We ran DFT (LDA) on the (10-10) surface of Be2Cr in P63/mmc (7.3 Å film) (remark: doubtful) and found that its DOS within ~0.2 eV of E_F is 0.639 states/eV per atom.
When the (110) surface of LaAlGe in I41md (7.6 Å film) is calculated with DFT (r2SCAN), the DOS within ~0.2 eV of E_F is 0.466 states/eV per atom.